Calculations on a nanosheet of 2H-WTe2 in P63/mmc (3 ML) with LDA yield a calculated direct band gap of 1.013 eV.

With PBEsol, we obtain for scheelite SrWO4(0 0 1) surface in I41/a (5.9 Å slab) an EA of 2.54 eV.